potassium nickel telluride (KNi2Te2) (I4/mmm, #139); DFT-PBEsol; theoretical band gap Eg 0.00 eV
AgC2N3 (Pnma, #62), at 2 GPa; DFT-PBEsol; hole effective mass (harmonic mean over directions) 1.172 m0
Ti-Pd-Pt-In compound Ti3Pd2PtIn3 (P-62m, #189); DFT-PBEsol; ΔEf -0.49 eV per atom
vanadium cobalt germanide (VCoGe2) (P4/nmm, #129), -0.5% biaxial strain in the (001) plane; MS1; N(E) within ~0.2 eV of EF 0.646 states/eV per atom
strontium lanthanum ruthenium oxide (Sr2LaRuO6) (P-1, #2); DFT-HSE06; net spin moment 0.30 μB per atom
2H-NbS2 (P63/mmc, #194); HSE06+D3(BJ); K0 66 GPa [expt.: NbS2 (phase not stated): bulk modulus = 57 GPa]
barium lutetium oxide (Ba3Lu2O6) (I4/mmm, #139); MS0; ΔEf -3.21 eV per atom
Si2CN4 (Aea2, #41), -1.5% biaxial strain in the (010) plane; WC; hole effective mass (harmonic mean over directions) 2.101 m0